Compound & Symmetry & Case & Theory & Remark & Result \\
\hline
B3 Cd5 F1 O9 & No. 8 & V_Cd^× center (next to 6 O), simulation box of 36 atoms & r2SCAN & - & net spin moment of the cell 2 μB; largest spin moment on one atom 0.192 μB \\
In1 S1 & No. 58 & Ca_In center, site fraction 1/16 & SOGGA11 & - & net spin moment of the cell 0.999 μB; largest spin moment on one atom 0.219 μB \\
Cd2 Mg1 Se4 Zn1 & No. 6 & H_i^× center, simulation box of 32 atoms & BEEF-vdW & - & net spin moment of the cell 0.925 μB; largest spin moment on one atom 0.228 μB \\
Gd2 S5 Sn1 & No. 55 & Hf_Gd center, site fraction 1/8 & TM & doubtful & net spin moment of the cell 48.99 μB; largest spin moment on one atom 6.751 μB \\
Co3 Sc2 Zr1 & No. 123 & Ta_Sc center, site fraction 1/8 & PBEsol & doubtful & net spin moment of the cell 4.769 μB \\
LaMnSbO6 & P312 & neutral Sb interstitial, 27-atom cell & TASK & - & net spin moment of the cell 14 μB; largest spin moment on one atom 4.317 μB \\
ε-GaSe & - & Mg_Ga center (site 1 of 2), site fraction 1/16 & HSE06+D3(BJ) & doubtful & net spin moment of the cell 0.500 μB; largest spin moment on one atom 0.100 μB \\
Hf1 O4 V1 & No. 12 & Sc_V center, site fraction 1/6 & r2SCAN & - & net spin moment of the cell 4 μB; largest spin moment on one atom 0.797 μB \\